Computed values

delta′-Ti$_{2}$N, substitutional Mo impurity at the Ti site, substituted fraction x = 1/20
functional: GGA-PBEsol
density of states within about 0.4 eV of the Fermi level: 0.499 states/eV per atom

AuCu$_{6}$Sn$_{5}$ (P$\bar{6}$m2), neutral Cu vacancy defect (site 3 of 3), 36 atoms per supercell
functional: GGA-PBEsol
density of states within about 0.4 eV of the Fermi level: 0.371 states/eV per atom

Zr$_{2}$TaSe$_{5}$Te (P1), neutral Ta vacancy defect, 36 atoms per supercell
functional: rev-vdW-DF2
density of states within about 0.4 eV of the Fermi level: 0.251 states/eV per atom

Ir$_{3}$Rh$_{2}$ (I4/mmm), substitutional Cu impurity at the Rh site, substituted fraction x = 1/10
functional: HSEsol
density of states within about 0.4 eV of the Fermi level: 0.759 states/eV per atom

A15 V$_{3}$Sn
functional: vdW-DF-cx
density of states within about 0.4 eV of the Fermi level: 1.372 states/eV per atom

La2Ni4SbAs3 (P-4m2), Ga substituting for Sb, 1 in 4
functional: GGA-PBEsol
density of states within about 0.4 eV of the Fermi level: 0.551 states/eV per atom

Pd$_{3}$AuSn$_{2}$Sb$_{6}$ (R$\bar{3}$), substitutional Cd impurity at the Pd site, substituted fraction x = 1/6
functional: GGA-PBEsol
density of states within about 0.4 eV of the Fermi level: 0.457 states/eV per atom

Zr$_{2}$Ir$_{3}$Ni$_{3}$ (Pmmm)
functional: GGA-PBEsol
density of states within about 0.4 eV of the Fermi level: 0.790 states/eV per atom